Simulation summary

## low cristobalite (SiO2), Be-on-Si substitution (Be_Si), 1 out of 8
r2SCAN results
total magnetic moment per cell: 2 μ_B
maximum local spin moment: 0.414 μ_B

## VRh2Ga (space group I4/mmm), Ag substituting for Rh, 1 in 16
PBEsol results
remark: doubtful
total magnetic moment per cell: 3.145 μ_B

## Cd7Se2Te5 (space group R3m), neutral H interstitial, 42-atom cell
WC results
remark: doubtful: the moment doesn't fit the electron count, so bands are partly filled on this k-mesh
total magnetic moment per cell: 0.561 μ_B
maximum local spin moment: 0.152 μ_B

## orthorhombic AgCNS (space group Pnnm), Fe substituting for Ag, 1 in 8
PBEsol results
total magnetic moment per cell: 3 μ_B
maximum local spin moment: 2.340 μ_B